DFT results

monoclinic Mg₄Ti₁₅ReN₂₀ (P2/m) / r²SCAN / formation energy from the elements: -1.68 eV per atom
orthorhombic Sr₂MgPt₂ (Immm) / r²SCAN / average volume per atom: 24.7 Å^3/atom